Simulation summary

tetragonal IrPtZnZr (I-4m2), (100) facet, slab thickness = 4.1 Å by BLYP → density of states within about 0.2 eV of the Fermi energy 0.574 states/eV per atom
monoclinic Ba2BiO6Sb, (010) facet, slab thickness = 9.0 Å by HSE06 → calculated VBM–CBM gap 1.71 eV